r2SCAN+U predicts that Bi3Eu5 (space group P63/mcm) has a Weiss temperature of 98 K.
r2SCAN predicts that Nb5Cr4Ru (space group P4/mmm) has a Weiss temperature of 474 K and a bandwidth of spin-wave excitations of 587 meV.
r2SCAN gives Co2FePaO6 (space group R3) a Weiss temperature of -124 K.
r2SCAN gives Mn11ZnO16 (space group C222) a Weiss temperature of -379 K.